DFT results

| Compound | Space group | System | Theory | HSE06+MBD-FI exfoliation energy [meV/Å²] |
|---|---|---|---|---|
| BiCu2S4Sb | Pmn21 | scheme: MBD-FI, parts: layers | HSE06+MBD-FI (on r2SCAN+D4's structures) | 54.7 |
| r-BS | - | scheme: MBD-FI, parts: layers | HSE06+MBD-FI | 12.3 |